Calculated properties

CaMn4O8 (space group R-3m), -1% biaxial strain in the (0001) plane by GGA-PBEsol -> computed band gap 0.00 eV
tetragonal Co1 Cu1 Zr4 (space group No. 97) by rev-vdW-DF2 -> computed band gap 0.00 eV
cubic Mg3 O4 Zn1 (space group No. 221), uniaxial strain ε = +2.4% along [111] by HSE06@PBE -> computed band gap 4.08 eV
hexagonal Ag3 Li1 (space group No. 194), (0001) in-plane biaxial strain of +1% by MS2 -> computed band gap 0.00 eV
trigonal Mg3 S1 Se2 (space group No. 156) by PBE0@PBE -> computed band gap 4.21 eV
SrVPb2 (space group I4/mmm) by optB88-vdW -> computed band gap 0.00 eV
Ga3AlP3As (space group R3m), +1% biaxial strain in the (0001) plane by LDA -> computed band gap 1.20 eV
monoclinic Bi1 Na2 O4 Sb1 (space group No. 5), C2 atomic arrangement with 100% mixed pairs by PBEsol+D3(BJ) (remark: doubtful: it relaxed to a cell whose proportions differ from the given one's by over 8%) -> computed band gap 0.59 eV